Calculated properties

## Na4Ga3Ge3O12(OH) (space group Cc)
DFT-r2SCAN results
ΔHf: -1.92 eV per atom